Calculated properties

Crystal; Space group; Case; Theory; Remark; Result; expt.
Ruddlesden-Popper Ba2SnO4; I4/mmm; Au substituting for Sn, 1 in 5; DFT-PBEsol; -; "net spin moment of the cell 1 μB; largest spin moment on one atom 0.367 μB"; -
monoclinic Cs2CaZn2Se4; C2/m; -; r2SCAN+SOC; -; formation energy -1.4 eV/atom; -
tetragonal Fe5AlSi4; P4/mmm; -; PET-OMat-S (machine-learned potential); -; volume 11 Å³/atom; -
monoclinic cesium tetraiodocadmate (Cs2CdI4); P2_1/m; Ga at the Cd position, 1 out of 4; PET-OMat-S (machine-learned potential); -; substitution energy 1.0 eV; -
TaGeTe4; -; Bi at the Ge position in a sheet, 1 out of 6; BEEF-vdW; doubtful: it includes the strain energy of another functional's geometry; substitution energy 0.4 eV; -
monoclinic silica (SiO2); C2/c; Cu at the Si position (site 1 of 2), 1 out of 12; PBEsol+U; -; "net spin moment of the cell 2.999 μB; largest spin moment on one atom 1.027 μB"; -
rhombohedral Ta2V3Ni; R-3m; -; DFT-r2SCAN; -; density of states within about 0.4 eV of the Fermi level 1.061 states/eV per atom; -
trigonal Ga3Al5N7P; P3m1; neutral Al-on-Ga antisite defect (site 1 of 3), 48-atom cell, μi = μi(pure element); SCAN+rVV10; doubtful: it includes the strain energy of another functional's geometry; formation energy -2.1 eV; -
PtPd4Au4; I4/mmm; -; SCAN+rVV10; -; density of states within about 0.4 eV of the Fermi level 0.903 states/eV per atom; -
ScGa3Al3N7; Cm; neutral Al vacancy (site 3 of 3), 42-atom cell; DFT-PBEsol; -; "net spin moment of the cell 1 μB; largest spin moment on one atom 0.588 μB"; -
rhombohedral TiTa3Nb2Ge3; R3; -; DFT (LDA); -; density of states within about 0.4 eV of the Fermi level 0.580 states/eV per atom; -
cubic tungsten(VI) oxide; -; Cu at the W position, 1 out of 8; PBEsol+SOC; doubtful: the moment doesn't fit the electron count, so bands are partly filled on this k-mesh; "net spin moment of the cell 1.815 μB; largest spin moment on one atom 0.122 μB; largest orbital moment on one atom, in size 0.005 μB"; -
Ag4SnSiS2Te4; Cm; -; WC; -; calculated band gap 0.0 eV; -
chalcopyrite silver indium selenide; I-42d; P at the In position, 1 out of 10; DFT-r2SCAN; -; "lattice constant a 6.145 Å; lattice constant c 11.84 Å; mean distance from the doped site to its 4 nearest neighbours 2.519 Å; change in volume per atom -0.501 %"; -
monoclinic KSnFBr2; P2_1/m; -; rVV10; -; mean electron effective mass 0.52 m_e; -
orthorhombic CsPS3; Immm; Se at the S position (5-fold site), 1 out of 18; DFT-HSE06; -; "calculated widest gap near the Fermi level 2.963 eV; calculated gap between filled and empty levels 2.963 eV"; -
rhombohedral Ga2B5N6P; R3m; -; DFT-PBEsol; -; density of states within about 0.4 eV of the Fermi level 0.049 states/eV per atom; -
chalcopyrite copper iron sulfide; -; -; DFT-r2SCAN; "not the ground state; doubtful"; "density 4.686 g/cm³; mean distance to the nearest neighbour 2.160 Å; lattice constant a 5.096 Å; lattice constant c 10.02 Å; mean distance from Fe to its 4 nearest neighbours 2.125 Å"; density = 4.2 g/cm³ (chalcopyrite, approximate), a = 5.292, c = 10.407 Å (α-chalcopyrite, tetragonal, powder, X-ray diffraction)
orthorhombic V3SiC; Cmcm; N at the C position, 1 out of 6; AM05; -; density of states within about 0.4 eV of the Fermi level 0.643 states/eV per atom; -
Sc3GaO6; Cmc21; Al substituting for Ga, 1 in 4; r2SCAN+D3(BJ)-ATM; -; "calculated widest gap near the Fermi level 4.591 eV; calculated gap between filled and empty levels 4.591 eV"; -
V2Mo; -; (110) thin film, approximately 11 Å thick, with Ge on the outermost V sites; BEEF-vdW; -; density of states within about 0.2 eV of the Fermi level 0.770 states/eV per atom; -
hexagonal cadmium oxide (CdO); P6_3mc; neutral H interstitial, supercell of 32 atoms, under oxygen-rich conditions; r2SCAN+D3(BJ); -; formation energy -0.2 eV; -
monoclinic In2GaAlP4; Pm; neutral P self-interstitial, 32-atom simulation cell; DFT (LDA); -; "calculated widest gap near the Fermi level 0.694 eV; calculated gap between filled and empty levels 0.000 eV"; undoped Al0.25Ga0.25In0.5P (alloy, F-43m): band gap = 2.25 eV (disordered alloy, at direct-indirect crossover composition)
triclinic ZrS2I2; P-1; 2D sheet, 3 ML; DFT (LDA); -; ionization energy 6.1 eV; -
tetragonal GeSiO4; P-42_1m; (001)-oriented surface, 11.2 Å slab; DFT-r2SCAN; -; "mean distance to the nearest neighbour 1.791 Å; distance between the film's outermost nuclei 9.899 Å; shortest distance between two atoms 1.740 Å"; -
rhombohedral Ir4Bi3AsS4; R3; -; DFT-PBEsol; -; formation energy -0.4 eV/atom; -
tetragonal CsNaMg2Sb2; P4mm; Bi at the Sb position (site 2 of 2), 1 out of 8; HISS; -; "calculated widest gap near the Fermi level 1.527 eV; calculated gap between filled and empty levels 1.527 eV"; -
Ti6Bi2P; -; (10-10) film, about 12 Å thick (on the ordered crystal's own axes), with Zr for the outermost Ti; DFT-PBEsol; -; "mean distance to the nearest neighbour 2.575 Å; height between the outermost atoms 10.84 Å; distance from a replaced site to the nearest atom of the rest of the film 2.613 Å"; -
Lu2Te3; R-3; neutral Te vacancy, 30-atom cell; DFT-HSE06; -; "calculated widest gap near the Fermi level 0.851 eV; calculated gap between filled and empty levels 0.621 eV"; -
monoclinic ZrTa8Nb2; C2/m; (001)-oriented surface, 7.1 Å slab; DFT-r2SCAN; -; work function 3.8 eV; -
tetragonal Hf2PdCu2; P4/mbm; (100)-oriented surface, 6.8 Å slab; vdW-DF-C09; -; density of states within about 0.2 eV of the Fermi level 0.939 states/eV per atom; -
La3LuO6; Pm; S substituting for O (site 1 of 6), 1 in 18; DFT-HSE06; -; "lattice constant a 4.210 Å; lattice constant b 6.205 Å; lattice constant c 6.380 Å; mean distance from the doped site to its 2 nearest neighbours 2.658 Å"; -